r²SCAN+rVV10 gives melt-quenched amorphous Se70In19Sn11 (remark: a learned potential made the glass; its conductivities tend to be high) a Cahill-Pohl minimum thermal conductivity at 300 K of 0.31 W/(m K), a Cahill-Pohl minimum thermal conductivity at high temperature of 0.31 W/(m K), a longitudinal speed of sound of 2.53 km/s and a transverse speed of sound of 1.37 km/s.